{"compound": "RbCu4S4 (01-12) surface", "space_group": "P-3m1", "method": "GGA-PBE", "electron work function [eV]": 3.85}
{"compound": "LaMgSn (101) surface", "space_group": "Pnma", "method": "r²SCAN", "electron work function [eV]": 2.86}
{"compound": "La2AuO2 (001) surface", "space_group": "I4/mmm", "method": "r2SCAN+rVV10", "electron work function [eV]": 3.51}
{"compound": "Ba3MgSe2S3 (10-10) surface", "space_group": "P63/mcm", "method": "r2SCAN+rVV10", "electron work function [eV]": 3.73}
{"compound": "La4Sn (100) surface", "space_group": "I4/m", "method": "r2SCAN+rVV10", "electron work function [eV]": 2.72}
{"compound": "CaLa2PtGe2 (10-1) surface", "space_group": "P21/m", "method": "r²SCAN", "electron work function [eV]": 2.53}
{"compound": "ZrVP (103) surface", "space_group": "Pnma", "method": "r²SCAN", "electron work function [eV]": 3.96}
{"compound": "KAg2", "space_group": "P63/mmc", "system": "(10-10) surface", "method": "r²SCAN", "electron work function [eV]": 2.32}
{"compound": "CaAu2", "space_group": "I4/mmm", "system": "(110) surface", "method": "r2SCAN+rVV10", "electron work function [eV]": 3.27}
{"compound": "MgAu4", "space_group": "I4/m", "system": "(121) surface", "method": "r²SCAN", "electron work function [eV]": 4.74}
{"compound": "purple plague (AuAl2)", "space_group": "Fm-3m", "system": "(110) slab", "method": "GGA-PBE", "electron work function [eV]": 4.54}
{"compound": "HfZr", "space_group": "Pmma", "system": "(100) surface", "method": "r2SCAN+rVV10", "electron work function [eV]": 4.43}
{"compound": "BaBeSi (10-12) surface", "space_group": "P63/mmc", "method": "r2SCAN+rVV10", "electron work function [eV]": 2.79}
{"compound": "CaRuSiH (102) surface", "space_group": "P4/nmm", "method": "r2SCAN+rVV10", "electron work function [eV]": 4.06}
{"compound": "DyIrSi (101) surface", "space_group": "Pnma", "method": "r²SCAN", "electron work function [eV]": 2.92}
{"compound": "Pa3As (111) surface", "space_group": "Pm-3m", "method": "GGA-PBE", "electron work function [eV]": 3.29}